Computed values

(10-12) twin–matrix interface in WC-type WC / DFT-PBEsol (remark: not checked against measurements) / work of separation per unit area 7.34 J/m²